DFT-r2SCAN gives an O atom (bonded to 2 In, 1 Ga and 1 Zn; 3.12 Å from the defect) at interstitial H (charge -1; as a hydroxyl; nearest metals Zn at 2.3 Å, In at 2.5 Å, In at 2.6 Å, In at 2.7 Å and In at 2.9 Å) in amorphous InGaZnO4 quenched at 270 K/ps (remark: such values missed their lab check; a learned potential made the glass; metals trap two of the electrons, and in HSE06 such forms are almost never as stable as charge +1) a quadrupole coupling C_Q of ¹⁷O of 2.30 MHz and a field-gradient asymmetry η of 0.50.